Simulation summary

DFT (PBEsol) predicts that AlInBeSe$_3$S (space group P1) has an electron effective mass m* of 0.19 m_0.
r2SCAN meta-GGA gives MgRbH$_2$F (space group P4/mmm) an electron effective mass m* of 0.42 m_0.